Task: estimate the rev-vdW-DF2 result for NH₃ adsorbed on (101̄5)-oriented Ru precovered with ethylbenzene at 1.8 × 10¹⁴ molecules/cm² (1.69 nm² cell, PhEt: ethylbenzene).
Answer: d(N_ads–Ru_surf), shortest 2.21 Å and N–H bond length in the adsorbate 1.02 Å